Formula & Symmetry & System & Method & Calculated bandgap [eV] & experiment \\
\hline
tetragonal AgGaO$_2$ & I$\bar{4}$2d & - & HSE & 1.6 & AgGaO2 (β, cristobalite type): band gap = 2.18 eV \\
monoclinic Li$_3$Au$_3$H$_4$F$_2$ & Cm & - & GGA-PBEsol & 1.0 & - \\
rhombohedral SiGe & R$\bar{3}$m & (0001) biaxial strain, ε = +1.5% & v2-sregTM & 0.5 & Si0.5Ge0.5 (alloy, amorphous): optical gap = 1.43 eV (film, hydrogenated a-Si,Ge:H, about 50 at.% Ge, magnetron sputtered, Tauc plot) \\
hexagonal ScIr$_2$Al$_3$ & P6/mmm & - & BLYP & 0.0 & - \\